DFT results

[Ca(C₂H₄NO₂)(H₂O)₅]+ in aqueous media, pentagonal bipyramidal, singlet, ligand bound by 2 carboxyl O; ligand, in any protonation state: glycinate
functional: B3LYP-D4/C-PCM with 12 explicit outer waters
average distance from calcium to the coordinated carboxyl oxygen: 2.498 angstrom
average calcium–water bond length: 2.424 angstrom
number of H-bonds donated to outer-shell waters: 10
hydrogen-bond number NHB (donor: outer waters, acceptor: solute): 7